DFT results

Task: estimate the r²SCAN result for the 24 In atoms in InGaZnO4 (amorphous, quench rate = 270 K/ps) (defect-free, quenched sample 5) (remark: not checked against measurements; a learned potential made the glass).
Answer: atom-to-atom spread (1σ) of the initial-state In 1s shift 0.24 eV, minimum initial-state In 1s binding energy shift relative to the mean -0.36 eV and maximum initial-state In 1s CLS (site BE minus the atoms' mean BE) 0.43 eV

Q: What does r²SCAN give for the 30 In atoms in In-Ga-Zn oxide (amorphous, 5:1:6 metal atomic ratio) (defect-free, quenched sample 1) (remark: not checked against measurements; a learned potential made the glass)?
A: The atom-to-atom spread (1σ) of the initial-state In 1s shift is 0.25 eV, the minimum initial-state In 1s binding energy shift relative to the mean is -0.52 eV and the maximum initial-state In 1s CLS (site BE minus the atoms' mean BE) is 0.34 eV.